Calculated properties

1. BaZn2GaGe in I4mm: r2SCAN shortest Zn–Ga distance 2.61 Å, shortest Ga–Ge distance 2.64 Å, shortest Ba–Ge distance 3.42 Å
2. barium copper magnesium telluride BaCuMgTe3 in Cmcm, orthorhombic: r2SCAN+rVV10 shortest Cu–Te distance 2.58 Å, shortest Mg–Te distance 2.94 Å, shortest Ba–Te distance 3.49 Å
3. plutonium hafnium hydride Pu2HfH6 in Immm, orthorhombic: r2SCAN shortest Hf–H distance 2.05 Å, shortest Pu–H distance 2.29 Å
4. calcium indium germanide Ca8In2Ge in C2/m, monoclinic: r2SCAN shortest Ca–Ge distance 3.06 Å, shortest Ca–In distance 3.20 Å
5. Ce2 La1 Pb3 Pd2 Rh1 in Amm2, orthorhombic: r2SCAN shortest Rh–Pb distance 2.85 Å, shortest Pd–Pb distance 2.92 Å, shortest Ce–Pd distance 3.14 Å, shortest La–Pd distance 3.15 Å
6. F6 Ge1 Zn1 in Fm-3m, cubic: r2SCAN shortest Ge–F distance 1.80 Å, shortest Zn–F distance 2.01 Å
7. sodium silver bromide Na4AgBr5 in Immm, orthorhombic: r2SCAN+rVV10 shortest Ag–Br distance 2.89 Å, shortest Na–Br distance 2.91 Å
8. lanthanum manganese rhodium arsenide La2MnRh3As4 in P-4m2, tetragonal: r2SCAN shortest Rh–As distance 2.45 Å, shortest Mn–As distance 2.58 Å, shortest La–As distance 3.25 Å
9. C10H14B2CdCl4N2O4 in P-1, triclinic: r2SCAN+rVV10 shortest H–O distance 0.98 Å, shortest N–H distance 1.03 Å, shortest H–C distance 1.08 Å, shortest B–O distance 1.35 Å, dNN(C–C) 1.38 Å, shortest H–Cl distance 2.03 Å
10. Cl6 O1 S6 Ta2 U1 in P-1, triclinic: r2SCAN+rVV10 shortest Ta–O distance 1.99 Å, dNN(S–S) 2.07 Å, shortest Ta–Cl distance 2.30 Å, shortest U–O distance 2.30 Å, shortest U–Cl distance 2.74 Å
11. intermetallic Ho6Co2Al in Immm, orthorhombic: r2SCAN dNN(Co–Co) 2.22 Å, shortest Ho–Co distance 2.65 Å, shortest Ho–Al distance 3.00 Å
12. intermetallic Nb2Ru2In in Cmcm, orthorhombic: r2SCAN shortest Nb–Ru distance 2.65 Å, shortest Ru–In distance 2.76 Å, dNN(Nb–Nb) 2.77 Å
13. intermetallic Sc4Rh2CuIn in R-3m, rhombohedral: r2SCAN shortest Sc–Cu distance 2.71 Å, shortest Sc–Rh distance 2.77 Å, shortest Sc–In distance 2.92 Å
14. Mn2GaB2 in Cmmm: r2SCAN dNN(B–B) 1.73 Å, shortest Mn–B distance 2.23 Å, shortest Ga–B distance 2.29 Å
15. PdV2Se2S4 in C2/m: r2SCAN+rVV10 shortest Pd–S distance 2.32 Å, shortest V–S distance 2.36 Å, shortest Pd–Se distance 2.45 Å
16. strontium nickel platinum germanide Sr2NiPt4Ge3 in P-4m2, tetragonal: r2SCAN shortest Pt–Ge distance 2.49 Å, shortest Ni–Pt distance 2.52 Å, shortest Sr–Ni distance 3.29 Å